At the r2SCAN+rVV10 level, the etch step *MoOCl3 + *Cl → MoOCl4(g) (the Mo is an adatom, and takes Cl from the terrace) on (110) surface of molybdenum carrying 5.4 Cl per nm² on the terrace (1.12 nm^2 surface supercell) (remark: the saddle may be that of another motion) shows a Bader charge of the reacting Cl atom at the transition state of -0.59 e.